crystal & symmetry & case & method & remark & result \\
\hline
AgTeI (0 1 0) & C2/m & film 6.3 angstroms in thickness & DFT-LDA & doubtful: it includes the strain energy of another functional's geometry & surface energy 0.49 J/m² \\
CoPd3Se6 & R-3 & Sn substituting for Pd (8-fold site), 1 in 12 & r²SCAN & - & lattice constant a 6.366 Å; lattice constant c 17.60 Å; mean distance from the doped site to its 8 nearest neighbours 2.887 Å; change in volume per atom 4.418 % \\
V₂Sc₂O₇ (0 1 0) & C2/m & film 13.3 angstroms in thickness & r²SCAN+D3(BJ) & - & surface energy 1.61 J/m² \\
NaClF₂ (10-10) & R-3m & film 6.5 angstroms in thickness & GGA-PBEsol & - & mean distance to the nearest neighbour 1.933 Å; distance between the film's outermost nuclei 5.821 Å; shortest distance between two atoms 1.806 Å \\
Sn₃NiRu₂Sc₃ & - & (10-10) surface slab, thickness t ≈ 13 Å (ordered-cell indices), Hf substitution at the outermost Sc sites & MGGAC & - & work function 4.31 eV \\
ZnPdSrGe₂ (1 0 0) & I-4m2 & film 8.5 angstroms in thickness & r²SCAN & - & work function 3.80 eV \\
SrAl & - & (10-10) film, about 12 Å thick, with In for the outermost Al & HSE & - & density of states within about 0.2 eV of the Fermi level 0.785 states/eV per atom \\
Ga₃Al₃PAs₅ & R3 & - & GGA-PBEsol & - & onset of strong absorption (10 per μm) 2.288 eV; reflectance at 589 nm 36.65 %; refractive index at 589 nm 4.049; extinction coefficient at 589 nm 0.272; refractive index at 193 nm 1.122; extinction coefficient at 193 nm 2.623 \\
Ga₆IrRuBa₂ & Fm-3m & nickel dopant on a ruthenium site (NiRu), on 1 of 4 sublattice sites & DFT-LDA & doubtful: it includes the strain energy of another functional's geometry & substitution energy 0.42 eV \\
RhKRb₂Cl₆ & P-3m1 & sulfur dopant on a chlorine site (SCl), on 1 of 18 sublattice sites & r²SCAN & - & net spin moment of the cell 1 μB; largest spin moment on one atom 0.465 μB \\
AuCo₄Sc & F-43m & - & PBEsol+DMFT & - & largest lasting moment of a d shell in the paramagnet 0.816 μB; largest instantaneous moment of a d shell 1.588 μB \\
ScSeS & P-1 & - & GGA-PBEsol & - & volume 20.4 Å³ per atom \\